DFT results

We ran DFT-r2SCAN on Mg<sub>7</sub>Rh<sub>2</sub>In<sub>2</sub> (space group Immm) and found that its elastic tensor component C<sub>11</sub> is 95.8 GPa, its elastic tensor component C<sub>12</sub> is 54.8 GPa, its elastic tensor component C<sub>13</sub> is 41.2 GPa, its elastic tensor component C<sub>22</sub> is 91.8 GPa, its elastic tensor component C<sub>23</sub> is 56.8 GPa and its elastic tensor component C<sub>33</sub> is 65.3 GPa.
When V15Rh (space group Pm-3m) is calculated with DFT-r2SCAN, the elastic tensor component C<sub>11</sub> is 287 GPa, the elastic tensor component C<sub>12</sub> is 131 GPa and the elastic tensor component C<sub>44</sub> is 35.9 GPa.
When HfSn2F8 (space group C2/m) is calculated with r2SCAN+rVV10 (remark: elastically unstable), the elastic tensor component C<sub>11</sub> is 40.8 GPa, the elastic tensor component C<sub>12</sub> is -7.2 GPa, the elastic tensor component C<sub>13</sub> is 14.0 GPa, the elastic tensor component C<sub>22</sub> is 109 GPa, the elastic tensor component C<sub>23</sub> is 13.4 GPa and the elastic tensor component C<sub>33</sub> is 24.4 GPa.
We ran DFT-r2SCAN on RhIrGe2 (space group Pmn21) and found that its elastic tensor component C<sub>11</sub> is 167 GPa, its elastic tensor component C<sub>12</sub> is 150 GPa, its elastic tensor component C<sub>13</sub> is 157 GPa, its elastic tensor component C<sub>22</sub> is 365 GPa, its elastic tensor component C<sub>23</sub> is 137 GPa and its elastic tensor component C<sub>33</sub> is 272 GPa.
When HgCdTe<sub>2</sub> (space group Cm) is calculated with r2SCAN+rVV10, the elastic tensor component C<sub>11</sub> is 64.9 GPa, the elastic tensor component C<sub>12</sub> is 30.6 GPa, the elastic tensor component C<sub>13</sub> is 34.5 GPa, the elastic tensor component C<sub>22</sub> is 60.6 GPa, the elastic tensor component C<sub>23</sub> is 34.9 GPa and the elastic tensor component C<sub>33</sub> is 57.9 GPa.
When CsNbCl<sub>6</sub> (space group C2/c) is calculated with r2SCAN+rVV10, the elastic tensor component C<sub>46</sub> is 0.9 GPa.
When CuC<sub>6</sub>N<sub>2</sub>H<sub>4</sub>SCl (space group Ima2) is calculated with r2SCAN+rVV10, the elastic tensor component C<sub>11</sub> is 109 GPa, the elastic tensor component C<sub>12</sub> is 11.1 GPa, the elastic tensor component C<sub>13</sub> is 10.8 GPa, the elastic tensor component C<sub>22</sub> is 26.3 GPa, the elastic tensor component C<sub>23</sub> is 12.3 GPa and the elastic tensor component C<sub>33</sub> is 28.4 GPa.
We ran DFT-r2SCAN on TaFeRhGa (space group F-43m) and found that its elastic tensor component C<sub>11</sub> is 275 GPa, its elastic tensor component C<sub>12</sub> is 177 GPa and its elastic tensor component C<sub>44</sub> is 112 GPa.
When SrLaPt<sub>8</sub>B<sub>2</sub> (space group P6/mmm) is calculated with DFT-r2SCAN, the elastic tensor component C<sub>11</sub> is 281 GPa, the elastic tensor component C<sub>12</sub> is 134 GPa, the elastic tensor component C<sub>13</sub> is 128 GPa, the elastic tensor component C<sub>33</sub> is 326 GPa and the elastic tensor component C<sub>44</sub> is 53.4 GPa.
We ran DFT-r2SCAN on MnPd<sub>2</sub> (space group C2/m) and found that its elastic tensor component C<sub>46</sub> is -6.9 GPa.
We ran DFT-r2SCAN on CaLa<sub>6</sub>Mg (space group C2/m) and found that its elastic tensor component C<sub>44</sub> is 21.6 GPa, its elastic tensor component C<sub>55</sub> is 12.4 GPa, its elastic tensor component C<sub>66</sub> is 19.5 GPa, its elastic tensor component C<sub>15</sub> is -6.1 GPa, its elastic tensor component C<sub>25</sub> is -1.4 GPa and its elastic tensor component C<sub>35</sub> is 6.0 GPa.
We ran r2SCAN+rVV10 on C10H15N3OS (space group P-1) and found that its elastic tensor component C<sub>11</sub> is 23.1 GPa, its elastic tensor component C<sub>12</sub> is 8.1 GPa, its elastic tensor component C<sub>13</sub> is 9.5 GPa, its elastic tensor component C<sub>22</sub> is 24.2 GPa, its elastic tensor component C<sub>23</sub> is 10.2 GPa and its elastic tensor component C<sub>33</sub> is 19.6 GPa.